DFT results

[r²SCAN] Ti3Ir in Immm: main component Vzz of the EFG tensor at Ir = 20.0 ×10²¹ V/m², ηQ(Ir) = 0.22, magnitude of the Ir quadrupole coupling constant = 395 MHz, Ir NQR frequency ν_NQR (highest line) = 199 MHz
[r²SCAN] NiCu2Au in P4/mmm: main component Vzz of the EFG tensor at Au = 1.17 ×10²¹ V/m², ηQ(Au) = 0.00, magnitude of the Au quadrupole coupling constant = 15.5 MHz, Au NQR frequency ν_NQR (highest line) = 7.76 MHz
[r²SCAN] TaRhIrPt in Pmmm: main component Vzz of the EFG tensor at Ir = -4.30 ×10²¹ V/m², ηQ(Ir) = 0.87, magnitude of the Ir quadrupole coupling constant = 84.7 MHz, Ir NQR frequency ν_NQR (highest line) = 47.4 MHz, main component Vzz of the EFG tensor at Pt = 3.25 ×10²¹ V/m², ηQ(Pt) = 0.79
[r²SCAN] MgIr4Sn6 in I-42m: main component Vzz of the EFG tensor at Ir = 4.15 ×10²¹ V/m², ηQ(Ir) = 0.43
[r²SCAN] Sc4Rh3Au in P4/mmm: main component Vzz of the EFG tensor at Au = 1.11 ×10²¹ V/m², ηQ(Au) = 0.00, magnitude of the Au quadrupole coupling constant = 14.6 MHz, Au NQR frequency ν_NQR (highest line) = 7.32 MHz
[r²SCAN] NaAu(IO3)4 in P1: main component Vzz of the EFG tensor at Au = 14.1 ×10²¹ V/m², ηQ(Au) = 0.29
[r2SCAN+rVV10] AuSBr in P21/c: main component Vzz of the EFG tensor at Au = 9.62 ×10²¹ V/m², ηQ(Au) = 0.30, magnitude of the Au quadrupole coupling constant = 127 MHz, Au NQR frequency ν_NQR (highest line) = 64.6 MHz
[r²SCAN] V2CoPt3 in Cmmm: main component Vzz of the EFG tensor at Co = 1.02 ×10²¹ V/m², ηQ(Co) = 0.53
[r²SCAN] CaScPt in P4/nmm: main component Vzz of the EFG tensor at Pt = -15.6 ×10²¹ V/m², ηQ(Pt) = 0.00
[r²SCAN] Y8NiAg2 in Cm: main component Vzz of the EFG tensor at Ni = -7.26 ×10²¹ V/m², ηQ(Ni) = 0.53, magnitude of the Ni quadrupole coupling constant = 28.4 MHz, Ni NQR frequency ν_NQR (highest line) = 14.9 MHz, main component Vzz of the EFG tensor at Ag = 3.58 ×10²¹ V/m², ηQ(Ag) = 0.45
[r²SCAN] Tb3Al2 in P42/mnm: main component Vzz of the EFG tensor at Al = 1.35 ×10²¹ V/m², ηQ(Al) = 0.70, magnitude of the Al quadrupole coupling constant = 4.78 MHz, Al NQR frequency ν_NQR (highest line) = 1.33 MHz
[r²SCAN] YAuIn in P63/mmc: main component Vzz of the EFG tensor at Au = -6.72 ×10²¹ V/m², ηQ(Au) = 0.00, magnitude of the Au quadrupole coupling constant = 88.9 MHz, Au NQR frequency ν_NQR (highest line) = 44.4 MHz
[r²SCAN] Hf3Pd2PtAl3 in P-6: main component Vzz of the EFG tensor at Pt = 9.57 ×10²¹ V/m², ηQ(Pt) = 0.00
[r²SCAN] Sc2IrAuC in P4/mmm: main component Vzz of the EFG tensor at Ir = -63.5 ×10²¹ V/m², ηQ(Ir) = 0.00
[r²SCAN] Gd2RuOsP2O2 in P-4m2: main component Vzz of the EFG tensor at Os = 22.9 ×10²¹ V/m², ηQ(Os) = 0.00, magnitude of the Os quadrupole coupling constant = 476 MHz, Os NQR frequency ν_NQR (highest line) = 238 MHz
[r²SCAN] MgIr4B4 in P42/n: main component Vzz of the EFG tensor at Ir = 17.7 ×10²¹ V/m², ηQ(Ir) = 0.33
[r²SCAN] Sr2IrZn in Amm2: main component Vzz of the EFG tensor at Ir = 10.4 ×10²¹ V/m², ηQ(Ir) = 0.44, magnitude of the Ir quadrupole coupling constant = 206 MHz, Ir NQR frequency ν_NQR (highest line) = 106 MHz
[r²SCAN] LaRhPtSn2 in P4/nmm: main component Vzz of the EFG tensor at Pt = -1.52 ×10²¹ V/m², ηQ(Pt) = 0.00
[r²SCAN] ScIr4B in P6/mmm: main component Vzz of the EFG tensor at B = -0.51 ×10²¹ V/m², magnitude of the B quadrupole coupling constant = 0.499 MHz, B NQR frequency ν_NQR (highest line) = 0.250 MHz
[r²SCAN] IrAgZn2 in P4/mmm: main component Vzz of the EFG tensor at Ir = 17.9 ×10²¹ V/m², ηQ(Ir) = 0.00, magnitude of the Ir quadrupole coupling constant = 353 MHz, Ir NQR frequency ν_NQR (highest line) = 177 MHz
[r2SCAN+rVV10] AuAlSe2 in Ibam: main component Vzz of the EFG tensor at Au = -39.2 ×10²¹ V/m², ηQ(Au) = 0.27, magnitude of the Au quadrupole coupling constant = 518 MHz, Au NQR frequency ν_NQR (highest line) = 262 MHz
[r2SCAN+rVV10] Ba6Au2Zn in Fmmm: main component Vzz of the EFG tensor at Au = 5.29 ×10²¹ V/m², ηQ(Au) = 0.11, magnitude of the Au quadrupole coupling constant = 70.0 MHz, Au NQR frequency ν_NQR (highest line) = 35.1 MHz
[r²SCAN] CaIrAs in Cmcm: main component Vzz of the EFG tensor at Ir = 11.8 ×10²¹ V/m², ηQ(Ir) = 0.67
[r²SCAN] Cm3Os2O10 in P-1: main component Vzz of the EFG tensor at Os = -16.1 ×10²¹ V/m², ηQ(Os) = 1, magnitude of the Os quadrupole coupling constant = 335 MHz, Os NQR frequency ν_NQR (highest line) = 193 MHz
[r²SCAN] Cs3NaHg2H8 in P-3m1: main component Vzz of the EFG tensor at Hg = -21.1 ×10²¹ V/m², ηQ(Hg) = 0.00
[r²SCAN] Sc4RhAu2Zn in R-3m: main component Vzz of the EFG tensor at Au = 2.60 ×10²¹ V/m², ηQ(Au) = 0.00, magnitude of the Au quadrupole coupling constant = 34.5 MHz, Au NQR frequency ν_NQR (highest line) = 17.2 MHz
[r²SCAN] La6Ru2Ir in C2/m: main component Vzz of the EFG tensor at Ir = 29.0 ×10²¹ V/m², ηQ(Ir) = 0.87
[r2SCAN+rVV10] K2BiAuCl6 in P1: main component Vzz of the EFG tensor at Au = -36.2 ×10²¹ V/m², ηQ(Au) = 0.16
[r2SCAN+U] K2Cu2OsO6 in R-3m: main component Vzz of the EFG tensor at Os = 0.59 ×10²¹ V/m², ηQ(Os) = 0.00, magnitude of the Os quadrupole coupling constant = 12.3 MHz, Os NQR frequency ν_NQR (highest line) = 6.15 MHz
[r²SCAN] Y5Rh2Au2 in Cmce: main component Vzz of the EFG tensor at Au = -17.0 ×10²¹ V/m², ηQ(Au) = 0.24, magnitude of the Au quadrupole coupling constant = 224 MHz, Au NQR frequency ν_NQR (highest line) = 113 MHz
[r2SCAN+rVV10] HgCdTeSe in R3m: main component Vzz of the EFG tensor at Hg = -0.09 ×10²¹ V/m², ηQ(Hg) = 0.00, magnitude of the Hg quadrupole coupling constant = 0.880 MHz, Hg NQR frequency ν_NQR (highest line) = 0.440 MHz
[r²SCAN] ScPd3Au2 in Cmmm: main component Vzz of the EFG tensor at Au = -11.6 ×10²¹ V/m², ηQ(Au) = 0.40